Calculated properties

crystal & space group & case & theory & calculated direct band gap [eV] \\
\hline
SnZnS$_2$ & P6$_3$mc & - & DFT-HSE06 & 2.215 \\
InGa$_2$As$_3$ & P6$_3$mc & - & DFT-HSE06 & 0.656 \\
SbAsS$_3$ & Pmn2$_1$ & - & HSE06+D3(BJ) & 1.725 \\
LaPtI & P-3m1 & +2.25% (0001) biaxial strain, out-of-plane dimension fixed & r2SCAN+D3(BJ) & 1.322 \\